Computed values

Within HSE06 hybrid DFT, corundum-type Ir2O3 is found to have an E_form of -0.45 eV/atom.

Within HSE06 hybrid DFT, Mg3Ga2SnO8 [P2/m] is found to have a net magnetic moment μ of 0.00 μB per atom.

Within r2SCAN meta-GGA, olivine-type CaYGaO4 [Pnma] is found to have a bulk modulus of 129 GPa.

CaSb2O6 [P6_3/mcm] was studied in r2SCAN meta-GGA, where its net magnetic moment μ equals 0.00 μB per atom.

HgCd2SiO5 [P4/nmm] was studied in r2SCAN meta-GGA, where its density equals 7.49 g/cm^3, its energy relative to the most stable decomposition products equals 49 meV per atom and its cohesive energy E_c equals 4.04 eV/atom.

the BiHf7Si7BO32 (120) surface [Pmm2] was studied in r2SCAN+rVV10, where its E_surf equals 1.52 J/m².

Within r2SCAN+rVV10, Mg2HfTiN4 [C2] is found to have a V/N of 10.5 Å³/atom.

AlPaO4 [I4_1/amd] was studied in r2SCAN meta-GGA, where its V/N equals 12.8 Å³/atom.

Within r2SCAN meta-GGA, Ru3IrB4 [P-6m2] is found to have a density of 10.98 g/cm^3, an energy relative to the most stable decomposition products of 12 meV per atom, a cohesive energy E_c of 6.69 eV/atom and a density of states at the Fermi level of 0.29 per eV per atom.

Ta3Nb2S2 [I4/mmm] was studied in r2SCAN meta-GGA, where its density equals 10.82 g/cm^3, its energy relative to the most stable decomposition products equals -6 meV per atom, its cohesive energy E_c equals 6.76 eV/atom and its density of states at the Fermi level equals 0.44 per eV per atom.

L12 TiAl3 [Pm-3m] was studied in DFT (PBEsol), where its shear elastic modulus equals 75 GPa and its E equals 183 GPa. In the lab, TiAl3 (tI8, I4/mmm) shows a shear modulus of 93 GPa (polycrystal, average of single-crystal constants). In the lab, TiAl3 (I4/mmm) shows a Young's modulus of 215 GPa.

AcO [P-3m1] was studied in r2SCAN+rVV10 (remark: the magnetic order is undecided), where its site magnetic moment (max.) equals 0.03 Bohr magnetons, its magnetization equals 0.03 T and its absolute value of the spin polarization at E_F equals 25 %.